{"formula": "HfO5Se", "sg": "Pnma", "xc": "WC", "electron effective mass m* [m0]": 0.74}
{"formula": "Al2CoNi", "sg": "P2/m", "xc": "PET-OMat-S (machine-learned potential)", "K0 [GPa]": 164}